Computed values

SrGeF (space group R-3m), [1-100], [11-20] shear strain component = +4.5% | PBEsol | me* 0.07 m_0
HgI (space group I4/mmm), at 0.5 gigapascals | rev-vdW-DF2 | me* 0.16 m_0
ordered Mg0.25Cd0.25Zn0.5Te (space group P3m1) | PBEsol | me* 0.10 m_0
rock-salt CaS (space group Fm-3m) | PBEsol | me* 0.40 m_0
KNaSrCaCl6 (space group R3) | PBEsol | me* 0.43 m_0
LiScHf2O6 (space group R3), lattice parameters set to LiScPb2O6 values | N12-SX | me* 1.72 m_0
BeGa2Te4 (space group I-4), +2% (001) biaxial strain, out-of-plane dimension fixed | HSE06 (remark: doubtful) | me* 0.44 m_0
C8H7NO2 (space group P21) | r²SCAN | me* 4.11 m_0
K2MnS2 (space group Ibam), +0.75% axial strain in the [100] direction | PBEsol | me* 3.86 m_0
IrSbTe (space group P213), +2% (111) biaxial strain, out-of-plane dimension fixed | PBEsol | me* 1.14 m_0
Bi2Si3O9 (space group P63/m), (10-10) plane strained biaxially by +0.75% | r²SCAN | me* 0.83 m_0
HfSSe (space group P63mc) | r2SCAN+rVV10 | me* 0.59 m_0